## reaction Pt(CH3)2(CO)2* → Pt(CH3)(CO)2* + CH3* on Si-terminated PtSi(011) (axes b < a < c) precovered with 2.5 H per nm², 1.58 nm² cell
rev-vdW-DF2 results
d(Pt–C) at the transition state for the bond being cleaved: 2.38 Å
abs(ν_imag) at the TS, rigid slab: 24 cm-1
q_Bader(ads) at the TS: -1.03 e
zero-point energy contribution to the forward activation barrier: -0.03 eV